Simulation summary

At the r2SCAN on HSE06 geometries level, Be on Si's site next to Mg on Si's site in 4H-SiC in P63mc (4H polytype, charge 0, spin 1, on the hexagonal site of Si and the hexagonal site of Si, about C1 symmetry, nucleus: C with 3 Si at 1.85 to 1.87 Å and 1 Mg at 2.13 Å, with the most spin, mean of 2 alike) (remark: may be spin-contaminated; in a test radical the isotropic part was over 25% off the all-electron value) shows an isotropic ¹³C hyperfine coupling constant of 32.1 MHz and a ¹³C anisotropic hyperfine parameter b (A∥ = a + 2b) of 20.8 MHz.